Formula & Space group & Theory & Result \\
\hline
YbCdTiSbO7 & Imma, #74 & r2SCAN & sizes of spin moments (with spin-orbit coupling, Yb) 0.83 μB; net spin moment (with spin-orbit coupling) 0.92 μB per formula unit \\
Ti2CrIr2CuAl2 & P-4m2, #115 & r2SCAN & sizes of spin moments (with spin-orbit coupling, Cr) 2.54 μB \\
MnHf8Te6 & Pmmn, #59 & r2SCAN+rVV10 & sizes of spin moments (with spin-orbit coupling, Mn) 2.81 μB \\
Rb2BaNpO5 & Immm, #71 & r2SCAN+U & sizes of spin moments (with spin-orbit coupling, Np) 0.97 μB \\
La3Fe4CmO12 & Pm & r2SCAN+U & sizes of spin moments (with spin-orbit coupling, Fe) 3.92 μB; sizes of spin moments (with spin-orbit coupling, Cm) 6.23 μB; net spin moment (with spin-orbit coupling) 6.83 μB per formula unit \\
Ba2TaMoO6 & Fm-3m & r2SCAN+U & sizes of spin moments (with spin-orbit coupling, Mo) 1.68 μB \\
Rh2Pt6Zn & C2/m, #12 & r2SCAN & sizes of spin moments (with spin-orbit coupling, Rh) 0.59 μB; sizes of spin moments (with spin-orbit coupling, Pt) 0.17 μB; net spin moment (with spin-orbit coupling) 2.12 μB per formula unit \\
TlCrS2 & R3m, #160 & r2SCAN & sizes of spin moments (with spin-orbit coupling, Cr) 2.82 μB; net spin moment (with spin-orbit coupling) 3.00 μB per formula unit \\
NaNp2F8 & C2/m & r2SCAN+U & sizes of spin moments (with spin-orbit coupling, Np) 2.89 μB; net spin moment (with spin-orbit coupling) 6.75 μB per formula unit \\
CrMn2SbN & P4/mmm, #123 & r2SCAN & sizes of spin moments (with spin-orbit coupling, Cr) 2.89 μB; sizes of spin moments (with spin-orbit coupling, Mn) 3.54 μB \\
Cu3SnO4 & Cm, #8 & r2SCAN & sizes of spin moments (with spin-orbit coupling, Cu) 0.28 μB; net spin moment (with spin-orbit coupling) 1.00 μB per formula unit \\
NaWF6 & C2/m, #12 & r2SCAN+U & sizes of spin moments (with spin-orbit coupling, W) 0.41 μB; net spin moment (with spin-orbit coupling) 0.92 μB per formula unit \\